DFT results

quartz-type GeO2, (10-11) surface, 10.3 Å thick film by AM05 → VBM depth below vacuum 7.30 eV
YMoN3 [Pmc21], (010) surface, 11.8 Å film by DFT-PBEsol → VBM depth below vacuum 5.12 eV
Bi2SSe2 [No. 62], (001) surface, 5.8 Å thick film by DFT-r2SCAN → VBM depth below vacuum 5.39 eV
Al2CoO8Te [No. 65], (100) surface, 9.2 Å thick film by HSE12s (remark: doubtful) → VBM depth below vacuum 7.22 eV
AgBO2 [No. 122], (110) surface, 11.5 Å thick film by TASK → VBM depth below vacuum 5.54 eV
Ga3Al2P5 [Imm2], (100) surface, 7.7 Å film by TPSS → VBM depth below vacuum 5.56 eV
F2O2W [No. 9], 2D form, 1L by rSCAN → VBM depth below vacuum 9.34 eV
Cl3CrRb [No. 15], (110) surface, 12.0 Å thick film by vdW-DF2 (remark: not the ground state) → VBM depth below vacuum 4.05 eV
S4Se2SnW2, Sn_Se⁰ center (8-fold site) in a sheet, 27 atoms/cell by LAK (remark: doubtful) → VBM depth below vacuum 5.32 eV
Ga2NP [No. 26], (110) surface, 15.2 Å thick film by DFT-r2SCAN → VBM depth below vacuum 5.43 eV
InGa2Sb3 [Cmc21], (010) surface, 11.4 Å film by r2SCAN+D4+SOC → VBM depth below vacuum 4.59 eV
ScInZnSe3 [P21/m], (010) surface, 3.9 Å film by DFT-PBEsol → VBM depth below vacuum 5.62 eV